Formula	Space group	System	Method	Remark	Conduction-band effective mass [m_e]
monoclinic CaOBr	No. 12	2D form, 1L	r2SCAN	-	0.89
orthorhombic InSbSe3	No. 36	-	r2SCAN+D3(BJ)	-	0.28
Hf2ZrSnS8	C2/m	-	LDA	-	0.52
rhombohedral U2SO3Cl4	No. 160	-	r2SCAN+D3(BJ)	doubtful	6.92